When the (110) surface of K3Sb2 (C2/c, #15) (19.3 Å film) is calculated with vdW-DF3-opt2, the work function is 2.23 eV.
We ran r2SCAN+rVV10 on the (11-20) surface of GaPbIO6 (P312, #149) (10.3 Å film) and found that its electron affinity is 5.03 eV.